DFT results

Calculations on a surface Zn atom (bonded to 3 O, and to O of the adsorbate; 1.7 Å below the adsorbate-free surface's top heavy atom) beside intact adsorbed HCOOH on bare amorphous InGaZnO4 substrate (coverage 0.86 per nm²) with PBEsol ΔSCF on r²SCAN+rVV10 geometries (remark: its lab check passed, but had no case like this; one small patch, and a learned potential made the glass; its calibration, in a metal, may not carry over; at best metastable, as a reacted form is lower) yield a core-level Zn 2p3/2 binding energy (from the vacuum level of the adsorbate-free surface, calibrated to one measured line) of 1027.46 eV.